Q: What does HSE06+SOC give for p-type transport in ScGaAl2O6 (No. 15)?
A: The Seebeck coefficient at 300 K (doping 1e+18 per cm³) is 668 μV/K, the Seebeck coefficient at 300 K (doping 1e+19 per cm³) is 470 μV/K, the Seebeck coefficient at 300 K (doping 1e+20 per cm³) is 277 μV/K and the Seebeck coefficient at 300 K (doping 1e+21 per cm³) is 120 μV/K.